{"compound": "triclinic Al2PtCo", "space_group": "P1, no. 1", "method": "DFT (r2SCAN)", "remark": "doubtful: it includes the strain energy of another functional's geometry", "energy relative to the ordered P21 structure [meV atom⁻¹]": 9.102}
{"compound": "triclinic ordered PdTe0.5Se0.5S", "space_group": "P1, no. 1", "system": "P1 order with 67% unlike pairs", "method": "hybrid DFT (HSE06)", "remark": "doubtful: it includes the strain energy of another functional's geometry", "energy relative to the ordered P21 structure [meV atom⁻¹]": 17.25}